{"compound": "initially clean α-MoO₃(010) surface with 5.4 O atoms per nm² each replaced by 2 Cl", "system": "1.29 nm² surface cell", "method": "r2SCAN+rVV10", "remark": "a rebuilt layer, which a real surface needn't reach; from a provisional projection; the slab may be too thin", "mean ICOHP in the starting surface of the molybdenum–oxygen back bonds that remain intact, surface Mo subsequently bonded to 1 added Cl [eV]": -5.65, "mean ICOHP of the intact Mo–O back bonds after modification, for surface Mo bonded to 1 added Cl [eV]": -6.37}
{"compound": "initially bare α-quartz SiO2(0001), closed by siloxane bridges, after replacing 2.8 O per nm² by S", "system": "1.44 nm² surface cell", "method": "r2SCAN+rVV10", "remark": "from a provisional projection", "mean ICOHP in the starting surface of the silicon–oxygen back bonds that remain intact, surface Si subsequently bonded to 1 added S [eV]": -9.11, "mean ICOHP of the intact Si–O back bonds after modification, for surface Si bonded to 1 added S [eV]": -8.78}